Calculated properties

- Pd3Cu2Au4 (space group C2/m): r²SCAN copper electric field gradient (Vzz) -0.59 ×10²¹ V/m², asymmetry parameter of the electric field gradient at Cu 0.98, magnitude of CQ(Cu) 3.12 MHz, frequency of the uppermost Cu NQR line 1.80 MHz
- BaCuUS4 (space group P21/m): r²SCAN barium electric field gradient (Vzz) 6.90 ×10²¹ V/m², asymmetry parameter of the electric field gradient at Ba 0.29, magnitude of CQ(Ba) 39.4 MHz, frequency of the uppermost Ba NQR line 19.9 MHz, copper electric field gradient (Vzz) -4.68 ×10²¹ V/m², asymmetry parameter of the electric field gradient at Cu 0.86
- In2VF4 (space group I4/mmm): r2SCAN+U indium electric field gradient (Vzz) -0.68 ×10²¹ V/m², asymmetry parameter of the electric field gradient at In 0.01, magnitude of CQ(In) 12.7 MHz, frequency of the uppermost In NQR line 2.12 MHz, vanadium electric field gradient (Vzz) -0.87 ×10²¹ V/m², asymmetry parameter of the electric field gradient at V 0.00
- TiV15O24 (space group P1): r2SCAN+U titanium electric field gradient (Vzz) 1.53 ×10²¹ V/m², asymmetry parameter of the electric field gradient at Ti 0.60, magnitude of CQ(Ti) 9.14 MHz, frequency of the uppermost Ti NQR line 1.88 MHz
- C6H3ClN2O4 (space group P212121): r2SCAN+rVV10 chlorine electric field gradient (Vzz) 36.0 ×10²¹ V/m², asymmetry parameter of the electric field gradient at Cl 0.18, magnitude of CQ(Cl) 71.0 MHz, frequency of the uppermost Cl NQR line 35.7 MHz
- SnAs4Se7 (space group P-3m1): r2SCAN+rVV10 tin electric field gradient (Vzz) -1.27 ×10²¹ V/m², asymmetry parameter of the electric field gradient at Sn 0.00
- Ti2Ni3Si4 (space group Cmce): r²SCAN titanium electric field gradient (Vzz) -3.70 ×10²¹ V/m², asymmetry parameter of the electric field gradient at Ti 0.80, magnitude of CQ(Ti) 22.1 MHz, frequency of the uppermost Ti NQR line 4.41 MHz
- TlBiCdF6 (space group P-31c): r²SCAN thallium electric field gradient (Vzz) 0.69 ×10²¹ V/m², asymmetry parameter of the electric field gradient at Tl 0.00, bismuth electric field gradient (Vzz) 12.8 ×10²¹ V/m², asymmetry parameter of the electric field gradient at Bi 0.00, magnitude of CQ(Bi) 131 MHz, frequency of the uppermost Bi NQR line 21.8 MHz
- Cu2V3W(PO4)6 (space group P1): r2SCAN+U tungsten electric field gradient (Vzz) 15.7 ×10²¹ V/m², asymmetry parameter of the electric field gradient at W 0.32
- Ce2Fe17H3 (space group R-3m): r²SCAN hydrogen electric field gradient (Vzz) 0.18 ×10²¹ V/m², asymmetry parameter of the electric field gradient at H 0.93, magnitude of CQ(H) 0.013 MHz, frequency of the uppermost H NQR line 0.012 MHz
- Ba2IrCuGa6 (space group R-3m): r²SCAN barium electric field gradient (Vzz) -10.8 ×10²¹ V/m², asymmetry parameter of the electric field gradient at Ba 0.00, magnitude of CQ(Ba) 61.7 MHz, frequency of the uppermost Ba NQR line 30.9 MHz, copper electric field gradient (Vzz) 1.87 ×10²¹ V/m², asymmetry parameter of the electric field gradient at Cu 0.00
- BaSnF4 (space group R-3m): r²SCAN barium electric field gradient (Vzz) -1.82 ×10²¹ V/m², asymmetry parameter of the electric field gradient at Ba 0.00, magnitude of CQ(Ba) 10.4 MHz, frequency of the uppermost Ba NQR line 5.20 MHz, tin electric field gradient (Vzz) -0.56 ×10²¹ V/m², asymmetry parameter of the electric field gradient at Sn 0.00
- V5Cr4Ga (space group P4/mmm): r²SCAN gallium electric field gradient (Vzz) -4.01 ×10²¹ V/m², asymmetry parameter of the electric field gradient at Ga 0.00, magnitude of CQ(Ga) 16.6 MHz, frequency of the uppermost Ga NQR line 8.30 MHz
- Cu2ZrTe3 (space group C2/m): r2SCAN+rVV10 zirconium electric field gradient (Vzz) -4.81 ×10²¹ V/m², asymmetry parameter of the electric field gradient at Zr 0.10, magnitude of CQ(Zr) 20.5 MHz, frequency of the uppermost Zr NQR line 6.13 MHz
- Mn2SiF8 (space group C2/m): r2SCAN+U manganese electric field gradient (Vzz) -3.77 ×10²¹ V/m², asymmetry parameter of the electric field gradient at Mn 0.90, magnitude of CQ(Mn) 30.1 MHz, frequency of the uppermost Mn NQR line 8.10 MHz, silicon electric field gradient (Vzz) -1.98 ×10²¹ V/m², asymmetry parameter of the electric field gradient at Si 0.08
- RbUSeS (space group R3m): r2SCAN+rVV10 sulfur electric field gradient (Vzz) -0.20 ×10²¹ V/m², asymmetry parameter of the electric field gradient at S 0.00, magnitude of CQ(S) 0.329 MHz, frequency of the uppermost S NQR line 0.165 MHz
- HfFe4B4 (space group P42/nmc): r²SCAN boron electric field gradient (Vzz) -0.67 ×10²¹ V/m², asymmetry parameter of the electric field gradient at B 0.54, magnitude of CQ(B) 0.660 MHz, frequency of the uppermost B NQR line 0.346 MHz
- CsBiBeTe3 (space group P21/m): r2SCAN+rVV10 cesium electric field gradient (Vzz) -5.17 ×10²¹ V/m², asymmetry parameter of the electric field gradient at Cs 1, magnitude of CQ(Cs) 0.429 MHz, frequency of the uppermost Cs NQR line 0.082 MHz, bismuth electric field gradient (Vzz) 4.02 ×10²¹ V/m², asymmetry parameter of the electric field gradient at Bi 0.36
- LaIr2Sn2 (space group I4/mmm): r²SCAN lanthanum electric field gradient (Vzz) 15.7 ×10²¹ V/m², asymmetry parameter of the electric field gradient at La 0.00, magnitude of CQ(La) 78.1 MHz, frequency of the uppermost La NQR line 16.7 MHz, tin electric field gradient (Vzz) -5.22 ×10²¹ V/m², asymmetry parameter of the electric field gradient at Sn 0.00
- NaUO2(AsO4) (space group P-1): r²SCAN sodium electric field gradient (Vzz) 0.72 ×10²¹ V/m², asymmetry parameter of the electric field gradient at Na 0.42, magnitude of CQ(Na) 1.81 MHz, frequency of the uppermost Na NQR line 0.931 MHz, arsenic electric field gradient (Vzz) -2.27 ×10²¹ V/m², asymmetry parameter of the electric field gradient at As 0.86
- BaGdAgPo3 (space group Cmcm): r2SCAN+rVV10 barium electric field gradient (Vzz) -2.52 ×10²¹ V/m², asymmetry parameter of the electric field gradient at Ba 0.14, magnitude of CQ(Ba) 14.4 MHz, frequency of the uppermost Ba NQR line 7.21 MHz, gadolinium electric field gradient (Vzz) 3.10 ×10²¹ V/m², asymmetry parameter of the electric field gradient at Gd 0.80
- Cu3Ir4O12 (space group Im-3): r2SCAN+U copper electric field gradient (Vzz) -6.27 ×10²¹ V/m², asymmetry parameter of the electric field gradient at Cu 0.00, magnitude of CQ(Cu) 33.3 MHz, frequency of the uppermost Cu NQR line 16.7 MHz, oxygen electric field gradient (Vzz) 8.97 ×10²¹ V/m², asymmetry parameter of the electric field gradient at O 0.70
- SrNbF7 (space group P21/m): r²SCAN strontium electric field gradient (Vzz) 1.59 ×10²¹ V/m², asymmetry parameter of the electric field gradient at Sr 0.82, magnitude of CQ(Sr) 11.7 MHz, frequency of the uppermost Sr NQR line 1.84 MHz, niobium electric field gradient (Vzz) -3.44 ×10²¹ V/m², asymmetry parameter of the electric field gradient at Nb 0.27
- FeOF (space group I41/a): r2SCAN+U fluorine electric field gradient (Vzz) -8.13 ×10²¹ V/m², asymmetry parameter of the electric field gradient at F 0.30
- EuCuP (space group P63/mmc): r²SCAN europium electric field gradient (Vzz) -4.52 ×10²¹ V/m², asymmetry parameter of the electric field gradient at Eu 0.00, magnitude of CQ(Eu) 98.7 MHz, frequency of the uppermost Eu NQR line 29.6 MHz, copper electric field gradient (Vzz) 9.33 ×10²¹ V/m², asymmetry parameter of the electric field gradient at Cu 0.00
- YCuSnTe3 (space group Pnma): r2SCAN+rVV10 yttrium electric field gradient (Vzz) -1.65 ×10²¹ V/m², asymmetry parameter of the electric field gradient at Y 0.23, copper electric field gradient (Vzz) -1.56 ×10²¹ V/m², asymmetry parameter of the electric field gradient at Cu 0.88, magnitude of CQ(Cu) 8.27 MHz, frequency of the uppermost Cu NQR line 4.64 MHz
- DyAsTe (space group Pnma): r²SCAN arsenic electric field gradient (Vzz) -28.0 ×10²¹ V/m², asymmetry parameter of the electric field gradient at As 0.35, magnitude of CQ(As) 211 MHz, frequency of the uppermost As NQR line 108 MHz, tellurium electric field gradient (Vzz) 5.70 ×10²¹ V/m², asymmetry parameter of the electric field gradient at Te 0.28
- La4SnSbO (space group Cmcm): r2SCAN+rVV10 tin electric field gradient (Vzz) 2.81 ×10²¹ V/m², asymmetry parameter of the electric field gradient at Sn 0.52, antimony electric field gradient (Vzz) -4.89 ×10²¹ V/m², asymmetry parameter of the electric field gradient at Sb 0.49, magnitude of CQ(Sb) 64.2 MHz, frequency of the uppermost Sb NQR line 18.5 MHz
- YFe2SiP (space group I4mm): r²SCAN phosphorus electric field gradient (Vzz) 3.93 ×10²¹ V/m², asymmetry parameter of the electric field gradient at P 0.28
- La3BiO4Cl4 (space group Amm2): r²SCAN bismuth electric field gradient (Vzz) 17.0 ×10²¹ V/m², asymmetry parameter of the electric field gradient at Bi 0.98, magnitude of CQ(Bi) 173 MHz, frequency of the uppermost Bi NQR line 26.5 MHz
- CuAuZn4 (space group C2/m): r²SCAN copper electric field gradient (Vzz) -1.90 ×10²¹ V/m², asymmetry parameter of the electric field gradient at Cu 0.86, magnitude of CQ(Cu) 10.1 MHz, frequency of the uppermost Cu NQR line 5.65 MHz
- SnGeSe3 (space group P21/c): r2SCAN+rVV10 tin electric field gradient (Vzz) -10.5 ×10²¹ V/m², asymmetry parameter of the electric field gradient at Sn 0.26, germanium electric field gradient (Vzz) 2.58 ×10²¹ V/m², asymmetry parameter of the electric field gradient at Ge 0.60, magnitude of CQ(Ge) 12.2 MHz, frequency of the uppermost Ge NQR line 1.98 MHz